Computed values

crystal & space group & functional & result \\
\hline
SrCe(PO$_{4}$)$_{2}$ & C2/m & r²SCAN+SOC & spin splitting of the valence band 0.00 meV; spin-splitting parameter α of the valence band 0.00 eV Å; spin-splitting energy ΔE (CB) 0.00 meV; spin-splitting strength α in the conduction band 0.00 eV Å \\
K2Ca2USe6 & C2/m, no. 12 & r²SCAN+SOC & spin splitting of the valence band 0.00 meV; spin-splitting parameter α of the valence band 0.00 eV Å; spin-splitting energy ΔE (CB) 0.00 meV; spin-splitting strength α in the conduction band 0.00 eV Å \\
Li3B7O12 & P-1 & r²SCAN+SOC & spin splitting of the valence band 0.00 meV; spin-splitting parameter α of the valence band 0.00 eV Å; spin-splitting energy ΔE (CB) 0.00 meV; spin-splitting strength α in the conduction band 0.00 eV Å \\
Cs2PdI2Br2 & Pmm2, no. 25 & r²SCAN+SOC & spin splitting of the valence band 0.00 meV; spin-splitting energy ΔE (CB) 0.00 meV \\
Sr2IrNbO6 & Fm-3m & r²SCAN+SOC & spin splitting of the valence band 0.00 meV; spin-splitting parameter α of the valence band 0.00 eV Å; spin-splitting energy ΔE (CB) 0.00 meV; spin-splitting strength α in the conduction band 0.00 eV Å \\
BaZn(SeO$_{4}$)$_{2}$ & R$\bar{3}$ & r²SCAN+SOC & spin splitting of the valence band 0.00 meV; spin-splitting parameter α of the valence band 0.00 eV Å; spin-splitting energy ΔE (CB) 0.00 meV; spin-splitting strength α in the conduction band 0.00 eV Å \\
SrAgSCl & R$\bar{3}$m & r²SCAN+SOC & spin splitting of the valence band 0.00 meV; spin-splitting parameter α of the valence band 0.00 eV Å; spin-splitting energy ΔE (CB) 0.00 meV; spin-splitting strength α in the conduction band 0.00 eV Å \\
BaSrZr$_{2}$O$_{6}$ & Cmmm & r²SCAN+SOC & spin splitting of the valence band 0.00 meV; spin-splitting parameter α of the valence band 0.00 eV Å; spin-splitting energy ΔE (CB) 0.00 meV; spin-splitting strength α in the conduction band 0.00 eV Å \\
LaIn$_{3}$Se$_{6}$ & P2$_{1}$/m & r²SCAN+SOC & spin splitting of the valence band 0.00 meV; spin-splitting parameter α of the valence band 0.00 eV Å; spin-splitting energy ΔE (CB) 0.00 meV; spin-splitting strength α in the conduction band 0.00 eV Å \\
weberite-type La3TaO7 & Cmcm & r²SCAN+SOC & spin splitting of the valence band 0.00 meV; spin-splitting parameter α of the valence band 0.00 eV Å; spin-splitting energy ΔE (CB) 0.00 meV; spin-splitting strength α in the conduction band 0.00 eV Å \\
Be$_{2}$B$_{24}$C & C222 & r²SCAN+SOC & spin splitting of the valence band 0.00 meV; spin-splitting energy ΔE (CB) 0.00 meV \\
CsAg$_{2}$BiS$_{3}$ & P2$_{1}$/c & r²SCAN+SOC & spin splitting of the valence band 0.00 meV; spin-splitting parameter α of the valence band 0.00 eV Å; spin-splitting energy ΔE (CB) 0.00 meV; spin-splitting strength α in the conduction band 0.00 eV Å \\
LiCaTa$_{2}$O$_{6}$F & Imma & r²SCAN+SOC & spin splitting of the valence band 0.00 meV; spin-splitting parameter α of the valence band 0.00 eV Å; spin-splitting energy ΔE (CB) 0.00 meV; spin-splitting strength α in the conduction band 0.00 eV Å \\
C$_{16}$H$_{21}$AlClN & P$\bar{1}$ & r²SCAN+SOC & spin splitting of the valence band 0.00 meV; spin-splitting parameter α of the valence band 0.00 eV Å; spin-splitting energy ΔE (CB) 0.00 meV; spin-splitting strength α in the conduction band 0.00 eV Å \\
Li$_{5}$PS$_{4}$F$_{2}$ & Amm2 & r²SCAN+SOC & spin splitting of the valence band 0.00 meV; spin-splitting energy ΔE (CB) 0.00 meV \\
Cs$_{4}$AlSbCl$_{12}$ & P4/mmm & r²SCAN+SOC & spin splitting of the valence band 0.00 meV; spin-splitting parameter α of the valence band 0.00 eV Å; spin-splitting energy ΔE (CB) 0.00 meV; spin-splitting strength α in the conduction band 0.00 eV Å \\
KCO$_{2}$N$_{6}$ & P$\bar{1}$ & r²SCAN+SOC & spin splitting of the valence band 0.00 meV; spin-splitting parameter α of the valence band 0.00 eV Å; spin-splitting energy ΔE (CB) 0.00 meV; spin-splitting strength α in the conduction band 0.00 eV Å \\
Ba$_{3}$Ca$_{2}$Si$_{2}$N$_{6}$ & C2/c & r²SCAN+SOC & spin splitting of the valence band 0.00 meV; spin-splitting parameter α of the valence band 0.00 eV Å; spin-splitting energy ΔE (CB) 0.00 meV; spin-splitting strength α in the conduction band 0.00 eV Å \\
titanium pyrophosphate & Pa$\bar{3}$ & r²SCAN+SOC & spin splitting of the valence band 0.00 meV; spin-splitting parameter α of the valence band 0.00 eV Å; spin-splitting energy ΔE (CB) 0.00 meV; spin-splitting strength α in the conduction band 0.00 eV Å \\
LiTaIrAl & F$\bar{4}$3m & r²SCAN+SOC & spin splitting of the valence band 220 meV; spin-splitting energy ΔE (CB) 0.00 meV; spin-splitting strength α in the conduction band 0.19 eV Å \\
RbSbCl2F2 & P2/c & r²SCAN+SOC & spin splitting of the valence band 0.00 meV; spin-splitting parameter α of the valence band 0.00 eV Å; spin-splitting energy ΔE (CB) 0.00 meV; spin-splitting strength α in the conduction band 0.00 eV Å \\
AlPSe$_{3}$S & P1 & r²SCAN+SOC & spin splitting of the valence band 6 meV; spin-splitting parameter α of the valence band 0.14 eV Å; spin-splitting energy ΔE (CB) 1 meV; spin-splitting strength α in the conduction band 0.05 eV Å \\
Sr$_{4}$SnN$_{4}$ & P$\bar{1}$ & r²SCAN+SOC & spin splitting of the valence band 0.00 meV; spin-splitting parameter α of the valence band 0.00 eV Å; spin-splitting energy ΔE (CB) 0.00 meV; spin-splitting strength α in the conduction band 0.00 eV Å \\
SrHf$_{4}$N$_{6}$ & Cmcm & r²SCAN+SOC & spin splitting of the valence band 0.00 meV; spin-splitting parameter α of the valence band 0.00 eV Å; spin-splitting energy ΔE (CB) 0.00 meV; spin-splitting strength α in the conduction band 0.00 eV Å \\